{"compound": "dissociation of adsorbed NH into adsorbed H and N on Al-terminated NiAl(100)", "method": "RPBE//rev-vdW-DF2", "intrinsic activation energy of the surface step, from the adsorbed reactant [eV]": 1.73}